1. rhombohedral ordered Na0.5Li0.5NbO3 (R32): SevenNet-0 (machine-learned potential) atomic volume 12 Å3/atom
2. trigonal ordered CdS0.75Se0.25 (P3m1): Stillinger-Weber (force field) elastic stiffness constant C44 36.02 GPa, Poisson's ratio (Hill) 0.232, speed of sound (longitudinal, polycrystalline) 4.667 km/s, vt (polycrystal) 2.759 km/s, Debye temperature from elastic constants 309.0 K